Crystal	System	Functional	Remark	Shortest N(adsorbate)-Ta(surface) bond length [Å]
atomic N adsorbed on θ-TaN(0001), with a full layer of NH in the places of the next N	θ = 1.12 nm⁻²	vdW-DF2	an idealized termination; a bond of the surface opens	2.13